Simulation summary

| formula | symmetry | system | method | result |
|---|---|---|---|---|
| Pt2Si3 | P-3m1 | - | r²SCAN | near-Fermi-level density of states (DOS, window half-width ≈ 0.2 eV) 0.417 states/eV per atom |
| trigonal MoSiO2 | P3m1, no. 156 | at a pressure of 1 GPa | r2SCAN+rVV10 | ΔV/V -0.933 % |